First-principles data

Formula  System  Functional  Remark  Result
the intermediate in the aqueous cleavage of the Y-O bond of Y(OH)2(H2O)-OSi(OH)3 (a cluster model of a silicate of Y) by HCl  3 further explicit waters, etchant at 1 mol/L, its parts already together, a path on which the metal first binds the new group; at this point: with the bond whole and a new group other than water on the metal  B3LYP-D4/C-PCM  -  Y–O distance to the leaving group 2.206 Å; length of the new Y-Cl bond 2.643 Å; angle subtended at the central atom by the added group and the leaving group 100 °
the gas-phase reaction GeH3(iBu) → GeH3 + iBu  -  a collision-limit estimate on ωB97M(2)//PBE0-D3(BJ)  not checked against measurements  log10 of an upper bound on the high-pressure rate constant in s⁻¹ at 200 °C -16.5; log10 of an upper bound on the high-pressure rate constant in s⁻¹ at 300 °C -10.3; log10 of an upper bound on the high-pressure rate constant in s⁻¹ at 400 °C -6.0
gas-phase ion-pair formation e⁻ + SiPhF3 → SiF3⁻ + Ph⁺ + e⁻  -  PBE0-D3(BJ)//ωB97X-D3(BJ)  not checked against measurements  thermodynamic threshold energy at 0 K 10.49 eV
corundum (Al₂O₃)  In_Al, charge -1, spin 1/2, about C3 symmetry, nucleus: In with 6 O at 2.10 to 2.34 Å, part of the defect and with the most spin  hybrid DFT (HSE06)  this charge is never the stable one  quadrupolar coupling constant CQ of ¹¹⁵In 154 MHz; η_EFG 0.00; ∫(ρ↑ − ρ↓) dV over the atom's Voronoi cell 0.403 electrons; s contribution to the site's PAW-sphere spin magnetisation 0.355 electrons; atomic p spin population ρp (PAW sphere) 0.021 electrons; d contribution to the site's PAW-sphere spin magnetisation 0.005 electrons
Al(acac)3 adsorbed on α-cristobalite SiO2(101) with 4.9 single silanols per nm²  coverage 0.61 per nm², intact  HSE06-D3//r2SCAN+rVV10  the same calculation in r2SCAN+rVV10 missed its lab check  adsorption energy, negative when adsorption is favourable -1.50 eV
gas-phase silylation Ru(CH3)Cp(CO)2 + SiH4 → Ru(SiH3)(CH3)(CO)2 + CpH  -  transition-state theory with Eckart tunneling on PW6B95-D3(BJ)//ωB97X-D3(BJ)  not checked against measurements; part of the path wasn't followed, so the barrier may be higher  log10(k∞/cm³ molecule⁻¹ s⁻¹) at 100 °C -36.0; log10(k∞/cm³ molecule⁻¹ s⁻¹) at 200 °C -31.0; log10(k∞/cm³ molecule⁻¹ s⁻¹) at 300 °C -27.8; log10(k∞/cm³ molecule⁻¹ s⁻¹) at 400 °C -25.5
bare (0001) surface of hexagonal La₂O₃  reaction La* + B(CH3)3(g) → [1 B in La's place]* + La(CH3)3(g) at a top La atom (originally bonded to 6 O), 1.20 nm² slab cell  HSE06-D3(BJ)//r2SCAN+rVV10  not checked against measurements  conversion energy ΔE_conv 5.63 eV
hexafluorobutadiene adsorbed on bare Rh(111)  molecular adsorbate, areal density 1.01 nm⁻²  rev-vdW-DF2  the same calculation in r2SCAN+rVV10 missed its lab check  adsorption energy, negative when adsorption is favourable -2.73 eV
the aqueous cleavage of the Si-Ge bond of SiH(SiH3)2-GeH3 (a cluster model of SiGe) by OH⁻  3 further explicit waters, etchant at 1 mol/L, associative path  LC-ωPBE-D3(BJ)/SMD//B3LYP-D4  this method missed its lab check; ωB97M-V's barriers for Ge and SiGe are far above those from measured etch rates  overall free-energy barrier ΔG‡ (25 °C, largest climb from the reactants or any earlier minimum) 79.4 kJ mol⁻¹; log10 of the Eyring rate constant per bond (s⁻¹) at 25 °C and 1 M etchant -1.1
(001)-oriented SrTiO₃/LaAlO₃ perovskite superlattice  2 cation planes alternating with 2, at zero stress, P4bm space group, pseudo-cubic axes ordered a ≤ b  PBEsol on r2SCAN+rVV10 geometries  this method missed its lab check  high-frequency dielectric constant along a 5.45; clamped-ion permittivity along the b axis 5.45; cc component of the high-frequency dielectric tensor ε∞ 5.20
gas-phase dissociative electron attachment e⁻ + PMe2(NHMe) → PMe(NHMe) + CH3⁻  -  r2SCAN-D4//ωB97X-D3(BJ)  not checked against measurements  thermodynamic threshold energy at 0 K 2.77 eV
H-terminated Si(100)-(2×1) (one H per dimer atom)  etch step (*O)(*Si)(*SiH)SiF + HF(g) + H2O(g) → (*O)(*SiH)SiF2 + *SiH + H2O(g) (HF breaking the Si-Si back bond, with H2O as the proton's relay; O inserted in one of its back bonds), A_cell = 1.18 nm²  HSE06-D3(BJ)//r2SCAN+rVV10 with a ωB97M-V cluster correction  r2SCAN+rVV10 missed its lab check on barriers; a higher saddle may lie on the way; the saddle covers only a later part of the step  Ea (from the adsorbed state) 1.06 eV; TS energy relative to isolated reactants 0.25 eV
monoclinic ZrO₂  Cl_O–V_O pair, lowest-energy configuration for each charge state  DD-r2SCAN  not checked against measurements  relaxation volume in charge state +1 with the Fermi level at the valence band maximum 12.1 Å3; defect relaxation volume in charge state +1 at EF = E_CBM 12.4 Å3; formation energy shift per percent of tensile biaxial (001) strain, q = +1, at EF = EV -29 meV/%; linear coefficient of E_f(ε) for uniaxial stress in the [100] direction, ε > 0 in tension, charge state +1, εF at the VBM -84 meV/%
a-Si₃N₄ with 4.3 NH₂/nm² and 4.3 NH/nm²  reaction N-H* + Hf(MeCp)2Me2 → N-Hf(MeCp)2Me* + CH4 (Hf(MeCp)2Me2 = dimethylbis(methylcyclopentadienyl)hafnium) at a full inhibitor layer of acetic acid (bound by AcOH + NH2* → C2H3O2* + NH3; 4.3 per nm²), surface cell area 1.16 nm², p = 10 Pa  transition-state theory on optB88-vdW//r2SCAN+rVV10  not checked against measurements; a spectator ligand has slipped on or left its metal; its edge-sharing tetrahedra may be unusually reactive; one patch of a glass that a learned potential made; the slab has a lower form; with estimated vibrations  log10 of the site-normalized net reaction rate in s⁻¹ at 150 °C, with competing channels neglected -21.7; log10 of the site-normalized net reaction rate in s⁻¹ at 250 °C, with competing channels neglected -18.2; log10 of the site-normalized net reaction rate in s⁻¹ at 350 °C, with competing channels neglected -15.7
a-InGaZnO₄ at a low density of 5.53 g/cm³  In atom (bonded to 5 O at 2.07 to 2.21 Å), pristine structure from quench run 7  LAK on r2SCAN geometries  such values missed their lab check, which had only other elements; a learned potential made the glass  C_Q(¹¹⁵In) 405 MHz
CH₃ adlayer on the Ni(111) surface  slab cell with a surface area of 0.85 nm²  rev-vdW-DF2  -  work function at an adsorbate density of 9.4 nm⁻² 4.32 eV; average Bader charge per adsorbate at a coverage of 9.4 nm⁻² -0.26 e; work function at an adsorbate density of 10.6 nm⁻² 4.37 eV; average Bader charge per adsorbate at a coverage of 10.6 nm⁻² -0.25 e